Simulation summary

crystal; space group; case; method; remark; result
Ba2MgZn3Al4; P-4m2; neutral Zn-on-Al antisite (site 1 of 3), 30-atom cell, from the pure elements; HSE06; doubtful: it includes the strain energy of another functional's geometry; E_form 0.24 eV
In6GaBi; P4/mmm; -; r2SCAN; -; E_f 0.06 eV atom⁻¹